Computed values

compound	space group	method	result
Rb3PbSn2Cl9	P-3m1, No. 164	r2SCAN+rVV10	energy above the ground-state hull 80 meV atom⁻¹; E_coh 3.28 eV/atom; density 3.31 g/cc; E_form (SOC) -1.632 eV/atom
Ba3Pd3Zn2	Cmcm, No. 63	DFT (r2SCAN)	electric field gradient Vzz at Zn 3.51 ×10²¹ V/m²; EFG asymmetry parameter η at the Zn site 0.34; size of the Zn NMR quadrupolar coupling CQ 10.3 MHz; highest nuclear quadrupole resonance frequency of zinc 3.04 MHz
BaAu4In2Ga	R-3m, No. 166	DFT (r2SCAN)	interband part of Im ε(ω) at a photon energy of 0.5 eV 63; interband part of Im ε(ω) at a photon energy of 0.75 eV 56; interband part of Im ε(ω) at a photon energy of 1 eV 43; interband part of Im ε(ω) at a photon energy of 1.25 eV 34; interband part of Im ε(ω) at a photon energy of 1.5 eV 34; interband part of Im ε(ω) at a photon energy of 2 eV 25
TlNO2	P3121, No. 152	DFT (r2SCAN)	me* 1.20 m₀
Ce2InGe2	P4/mbm, No. 127	DFT (r2SCAN)	optical reflectivity R at 450 nm 50 %; optical reflectivity R at 550 nm 53 %; optical reflectivity R at 633 nm 53 %; optical reflectivity R at 650 nm 53 %
CaPt3B	P-6m2	DFT (r2SCAN)	unscreened Drude plasma energy 3.98 eV; lowest principal unscreened plasma frequency 3.88 eV; −ε′/ε″ (633 nm) 0.03; solar absorptance αs (opaque) 39 %; fraction of daylight transmitted by a 10-nm-thick film 16 %; width of the photon-energy range with hyperbolic dispersion 0.00 eV
ZnCo2S4	Fd-3m, No. 227	DFT (r2SCAN)	ratio of bulk to shear moduli (K/G) 1.86; P-wave velocity VP 6.53 km s⁻¹; shear sound velocity 3.66 km s⁻¹; average sound velocity 4.07 km s⁻¹; Debye temperature TD 484 K; minimum lattice thermal conductivity κ_min 1.2 W/(m K)
LuCu2	Imma, No. 74	DFT (r2SCAN)	mean atomic volume 16.6 Å³ per atom
ReGaSi	P4/nmm, No. 129	DFT (r2SCAN)	electron density-of-states effective mass 1.4 m₀; 300 K effective density of conduction-band states NC 4.1e+19 cm^-3; energy distance from the lowest conduction band to the next 1.45 eV; valence-band hole effective mass 0.38 m₀; hole density-of-states effective mass 1.2 m₀; effective density of states in the valence band at room temperature 3.3e+19 cm^-3
CaCuAuGe2	I-4m2	DFT (r2SCAN)	mean atomic volume 18.9 Å³ per atom
Pd5Bi2Se2	C2/m, No. 12	DFT (r2SCAN)	calculated Eg (with SOC) 0.00 eV
Sr3Ag2In9	Immm, No. 71	DFT (r2SCAN)	ρλ along the worst axis 54.7 ×10⁻¹⁶ Ω m²